DFT results

When Ag1 Cl2 Cu1 [P$\bar{4}$m2] (at 4 GPa) is calculated with LDA (VWN), the theoretical smallest direct gap is 0.292 eV.

We ran PBE0@PBE on Cd1 O6 Pb1 S2 [Pm] (on the lattice of PbCdSe2O6) and found that its theoretical smallest direct gap is 5.047 eV.